{"compound": "VSi2", "space_group": "P6222, no. 180", "system": "C40 structure, uniaxial tension along [0001], all other stress components relaxed", "method": "r²SCAN", "remark": "run without spin, though a magnetic state lies lower at the highest stress", "minimum phonon frequency over q-points commensurate with a small supercell at a tensile strain of 17.5% (excluding acoustic modes at Γ, imaginary given as negative) [THz]": -0.51}
{"compound": "BAs", "space_group": "F-43m", "system": "in biaxial tension in (100), equal strains in the plane, free along its normal", "method": "r²SCAN", "lowest phonon frequency at 20% biaxial strain (small-supercell wavevectors, translational modes excluded, negative if imaginary) [THz]": 3.67}
{"compound": "GeTe", "space_group": "R3m, no. 160", "system": "polar rhombohedral structure, in biaxial tension in (11-20), equal strains in the plane, free along its normal", "method": "r²SCAN", "remark": "past the first instability in r2SCAN", "lowest phonon frequency at 8% biaxial strain (small-supercell wavevectors, translational modes excluded, negative if imaginary) [THz]": 0.80, "lowest phonon frequency at 10% biaxial strain (small-supercell wavevectors, translational modes excluded, negative if imaginary) [THz]": 0.47}
{"compound": "AlAs", "space_group": "F-43m, no. 216", "system": "sheared along [110] on (001), cell otherwise free to relax", "method": "r²SCAN", "lowest phonon frequency at 28% shear strain (small-supercell wavevectors, translational modes excluded, negative if imaginary) [THz]": 2.02}
{"compound": "NiAl", "space_group": "Pm-3m, no. 221", "system": "sheared along [11-1] on (112), cell otherwise free to relax", "method": "r²SCAN", "remark": "past the first instability in r2SCAN", "lowest phonon frequency at 14% shear strain (small-supercell wavevectors, translational modes excluded, negative if imaginary) [THz]": -0.47, "lowest phonon frequency at 17.5% shear strain (small-supercell wavevectors, translational modes excluded, negative if imaginary) [THz]": -2.00, "lowest phonon frequency at 28% shear strain (small-supercell wavevectors, translational modes excluded, negative if imaginary) [THz]": -3.62}
{"compound": "RuSi", "space_group": "Pm-3m, no. 221", "system": "sheared along [1-11] on (110), cell otherwise free to relax", "method": "r²SCAN", "remark": "past the first instability in r2SCAN", "lowest phonon frequency at 14% shear strain (small-supercell wavevectors, translational modes excluded, negative if imaginary) [THz]": -2.02, "lowest phonon frequency at 17.5% shear strain (small-supercell wavevectors, translational modes excluded, negative if imaginary) [THz]": -3.31}
{"compound": "SrF2", "space_group": "Fm-3m, no. 225", "system": "CaF2-type, under uniaxial tensile stress along [111]", "method": "r²SCAN", "minimum phonon frequency over q-points commensurate with a small supercell at a tensile strain of 12.5% (excluding acoustic modes at Γ, imaginary given as negative) [THz]": 0.59}
{"compound": "HfN", "space_group": "Fm-3m", "system": "in shear on (110) along [1-10], other stresses relaxed", "method": "r²SCAN", "remark": "past the first instability in r2SCAN", "lowest phonon frequency at 10.5% shear strain (small-supercell wavevectors, translational modes excluded, negative if imaginary) [THz]": -0.42, "lowest phonon frequency at 14% shear strain (small-supercell wavevectors, translational modes excluded, negative if imaginary) [THz]": -4.74}